1. Ni$_3$TlO$_6$ (C2/m): r2SCAN+U absolute difference between majority- and minority-spin VBM energies 1.11 eV, opposite-spin conduction band edge above the CBM 0.66 eV
2. Yb$_2$BaO$_4$ (Pnma): r2SCAN absolute difference between majority- and minority-spin VBM energies 0.51 eV, opposite-spin conduction band edge above the CBM 2.50 eV
3. NpCl3 (P63/m): r2SCAN+U absolute difference between majority- and minority-spin VBM energies 1.63 eV, opposite-spin conduction band edge above the CBM 0.74 eV
4. UBaRbBr$_6$ (P-31c): r2SCAN+U absolute difference between majority- and minority-spin VBM energies 2.51 eV, opposite-spin conduction band edge above the CBM 0.29 eV
5. FeGaSbO6 (C2/c): r2SCAN+U absolute difference between majority- and minority-spin VBM energies 0.06 eV, opposite-spin conduction band edge above the CBM 1.96 eV
6. SnCrLaSrO$_6$ (Pc): r2SCAN+U absolute difference between majority- and minority-spin VBM energies 1.16 eV, opposite-spin conduction band edge above the CBM 0.75 eV
7. Pu$_3$NpBa$_4$O$_{12}$ (R-3): r2SCAN+U absolute difference between majority- and minority-spin VBM energies 0.13 eV, opposite-spin conduction band edge above the CBM 1.01 eV
8. triclinic C₇H₉CoNO₇ (P-1): r2SCAN+U+rVV10 absolute difference between majority- and minority-spin VBM energies 0.12 eV, opposite-spin conduction band edge above the CBM 0.02 eV